First-principles data

trigonal CrMoCN(11-20) in P3m1, 8.3-Å-thick slab by LDA => theoretical band-gap energy 0.00 eV
monoclinic WO2 in P21/c by TM => theoretical band-gap energy 0.00 eV